{"compound": "Sr2Ir4AlSi3", "space_group": "P-4m2", "method": "r²SCAN", "calculated E_g [eV]": 0.00}